Computed values

DFT-r2SCAN gives Hf(AsO4)F (space group C2/m, #12) (T/K = 300) a cubic forces at classical thermal displacements percent of harmonic of 14, a four phonon percent of heat carrying phonons scattering of 11 and a tunnelling percent of conductivity of 8.

r2SCAN+U predicts that CrUO4 (space group Pbcn) (at 600 K) has a cubic forces at classical thermal displacements percent of harmonic of 19, a four phonon percent of heat carrying phonons scattering of 5 and a tunnelling percent of conductivity of 8.

DFT-r2SCAN predicts that Sr2Mg17 (space group P6_3/mmc, #194) (T/K = 600) has a cubic forces at classical thermal displacements percent of harmonic of 28, a four phonon percent of heat carrying phonons scattering of 10 and a tunnelling percent of conductivity of 29.

r2SCAN+rVV10 predicts that SrCaMgAsP (space group Cmc2_1, #36) (T/K = 600) has a cubic forces at classical thermal displacements percent of harmonic of 23, a four phonon percent of heat carrying phonons scattering of 17 and a tunnelling percent of conductivity of 12.

DFT-r2SCAN gives ordered Ba0.5Sr0.5Ga2O4 (space group Imm2, #44) (T/K = 300) a cubic forces at classical thermal displacements percent of harmonic of 18, a four phonon percent of heat carrying phonons scattering of 13 and a tunnelling percent of conductivity of 15.

DFT-r2SCAN gives La2MoO6 (space group I41/acd) (at 300 K) a cubic forces at classical thermal displacements percent of harmonic of 14, a four phonon percent of heat carrying phonons scattering of 6 and a tunnelling percent of conductivity of 18.

DFT-r2SCAN gives Zn2SnSiN4 (space group Pmn21) (at 300 K) a cubic forces at classical thermal displacements percent of harmonic of 14, a four phonon percent of heat carrying phonons scattering of 4 and a tunnelling percent of conductivity of 0.00.

DFT-r2SCAN gives TiAl3-type VPd3 (T/K = 600) a cubic forces at classical thermal displacements percent of harmonic of 23, a four phonon percent of heat carrying phonons scattering of 13 and a tunnelling percent of conductivity of 7.

r2SCAN+U+rVV10 gives CdI2-type vanadium diiodide (T/K = 300) a cubic forces at classical thermal displacements percent of harmonic of 20, a four phonon percent of heat carrying phonons scattering of 10 and a tunnelling percent of conductivity of 0.00.

DFT-r2SCAN gives ZnBeS2 (space group P3m1) (at 600 K) a cubic forces at classical thermal displacements percent of harmonic of 24, a four phonon percent of heat carrying phonons scattering of 15 and a tunnelling percent of conductivity of 1.

DFT-r2SCAN predicts that NiCu3 (space group Pm-3m) (at 600 K) has a cubic forces at classical thermal displacements percent of harmonic of 25, a four phonon percent of heat carrying phonons scattering of 23 and a tunnelling percent of conductivity of 5.

DFT-r2SCAN predicts that Sc4Zr3O12 (scandium zirconate) (space group P-1, #2) (T/K = 600) has a cubic forces at classical thermal displacements percent of harmonic of 19, a four phonon percent of heat carrying phonons scattering of 24 and a tunnelling percent of conductivity of 53.

DFT-r2SCAN predicts that clinopyroxene MgGeO3 (space group C2/c) (at 300 K) has a cubic forces at classical thermal displacements percent of harmonic of 15, a four phonon percent of heat carrying phonons scattering of 3 and a tunnelling percent of conductivity of 4.

DFT-r2SCAN gives In2HfO5 (space group Pnma) (at 300 K) a cubic forces at classical thermal displacements percent of harmonic of 15, a four phonon percent of heat carrying phonons scattering of 11 and a tunnelling percent of conductivity of 26.

DFT-r2SCAN predicts that CuHg2GaS4 (space group I-4) (at 300 K) has a cubic forces at classical thermal displacements percent of harmonic of 24, a four phonon percent of heat carrying phonons scattering of 33 and a tunnelling percent of conductivity of 11.

r2SCAN+rVV10 gives BaSrMnS3 (space group Pnma) (at 300 K) a cubic forces at classical thermal displacements percent of harmonic of 19, a four phonon percent of heat carrying phonons scattering of 7 and a tunnelling percent of conductivity of 9.